Computed values

formula  system  method  remark  isotropic component of the tin-119 hyperfine tensor [MHz]  A_dip(¹¹⁹Sn) (A∥ = A_iso + 2A_dip) [MHz]
cassiterite (SnO₂)  Tc incorporated on the Sn sublattice (Tc_{Sn}), charge 0, spin 3/2, about D2h symmetry, nucleus: Sn with 6 O at 2.06 to 2.07 Å, 3.19 Å from the atom with the most spin, mean of 2 alike  r²SCAN on HSE06 geometries  the isotropic part lacks core polarization  -221  -3.90